First-principles data

monoclinic hafnium dioxide (P21/c), complex formed by an In-for-Hf substitution and a N-for-O substitution, charge +1, spin 1/2, on the O site with 3 Hf at a mean 2.08 Å, about C1 symmetry, nucleus: O with 3 Hf at 2.07 to 2.16 Å, 2.59 Å from the atom with the most spin by r2SCAN on HSE06 geometries → C_Q(¹⁷O) 0.66 MHz, net unpaired spin inside the atomic Voronoi polyhedron 0.038 electrons
sapphire (aluminium oxide), complex formed by a Ga-for-Al substitution and a La-for-Al substitution, charge +2, spin 1, about C1 symmetry, nucleus: O with 2 Al at 1.89 to 1.94 Å, 1 Ga at 1.94 Å, 1 O at 2.17 Å and 1 La at 2.23 Å, 2.17 Å from the atom with the most spin by r2SCAN on HSE06 geometries → C_Q(¹⁷O) -3.45 MHz, net unpaired spin inside the atomic Voronoi polyhedron 0.277 electrons